Simulation summary

PBE run on tetragonal Sn3Si in P-4m2, -3% biaxial strain in the (100) plane finished: E(ε) − E(0) = 16.26 meV per atom, mean in-plane stress σ∥ (positive = tensile) = -2.753 GPa
PET-OMat-S (machine-learned potential) run on orthorhombic ScFeRh in Imma, -1.5% biaxial strain in the (001) plane finished: E(ε) − E(0) = 3.496 meV per atom, mean in-plane stress σ∥ (positive = tensile) = -2.395 GPa
PBEsol run on KAgO in I4/mmm, +4.5% shear strain between [110] and [001] finished: E(ε) − E(0) = 1.215 meV per atom, shear stress component = 0.397 GPa
revPBE run on Pb2SSe, sheet, +2% biaxial strain in its plane finished: E(ε) − E(0) = 7.252 meV per atom, average in-plane stress σ2D (+ tensile, − compressive) = 1.167 N/m
PBE run on monoclinic CdHgZn2Te4 in Cm, +3% uniaxial strain along [010], other dimensions held finished: E(ε) − E(0) = 4.976 meV per atom, tension-positive uniaxial stress = 1.679 GPa
PBE+D3(BJ) run on rhombohedral LiF2H in R-3m, -1% biaxial strain in the (0001) plane finished: E(ε) − E(0) = 0.488 meV per atom, mean in-plane stress σ∥ (positive = tensile) = -0.910 GPa
SevenNet-0 (machine-learned potential) run on orthorhombic InGa2AlSb4 in Pmm2, -1.5% biaxial strain in the (100) plane finished: E(ε) − E(0) = 2.708 meV per atom, mean in-plane stress σ∥ (positive = tensile) = -0.912 GPa
PBE run on MoWS4, 2D sheet, +6% biaxial strain in its plane finished: E(ε) − E(0) = 102.5 meV per atom, average in-plane stress σ2D (+ tensile, − compressive) = 8.280 N/m